We ran DFT (r2SCAN) on hcp yttrium in P63/mmc (at 4.5 GPa) and found that its ab-plane electron-phonon resistivity at room temperature is 100.8 uOhm cm, its phonon resistivity ρph parallel to c at room temperature is 41.65 uOhm cm, its λ is 0.985 and its conduction-electron mean free path at room temperature is 1.628 nm. As measured, Y (P63/mmc) at ambient pressure has a resistivity of 72.5 μΩ cm (single crystal, in the basal plane, 298 K). As measured, Y (hexagonal, P63/mmc) at ambient pressure has a resistivity of 35 μΩ cm (along c). As measured, Y (α, P63/mmc) at ambient pressure has an electron–phonon coupling constant of 0.3. When ZrTaC2 (zirconium tantalum carbide) in P4/mmm (1 + 1 superlattice) is calculated with DFT (PBEsol) (remark: doubtful), the ab-plane electron-phonon resistivity at room temperature is 18.24 uOhm cm. When WMoCuAl5 in P4/mmm is calculated with DFT (PBEsol) (remark: doubtful), the ab-plane electron-phonon resistivity at room temperature is 31.70 uOhm cm, the phonon resistivity ρph parallel to c at room temperature is 16.31 uOhm cm, the λ is 0.114 and the conduction-electron mean free path at room temperature is 28.09 nm. When CaF2-type nickel disilicide (-1.5% uniaxial strain along [001]) is calculated with DFT (PBEsol), the ab-plane electron-phonon resistivity at room temperature is 10.87 uOhm cm, the phonon resistivity ρph parallel to c at room temperature is 11.56 uOhm cm, the λ is 0.270 and the conduction-electron mean free path at room temperature is 13.38 nm. When unstrained NiSi2 (Fm-3m) is measured, the resistivity is 50 μΩ cm (approximate value, silicide formed at 750 C) and the resistivity is 50 μΩ cm (approximate).